DFT results

Ge in Si(001) at −4% strain under Te at Δμ = −0.56 eV was studied in LDA, where its surface free energy γs equals 1.02 J m⁻², its clearing threshold in Δμ equals -0.898 eV, its distance to the nearest phase boundary equals 0.34 eV and its segregation energy (E_segr) equals -0.235 eV.
BiO6Sr2Ta (space group #146) was studied in r2SCAN, where its mass per unit volume equals 7.28 g/cm³.
Within r2SCAN, BLiO18Si8 (space group #1) is found to have a total magnetic moment per atom of 0.0 μB/atom.
Within PBE, La3Sn(221) (space group #221) is found to have a surface energy γ of 0.8 J m⁻².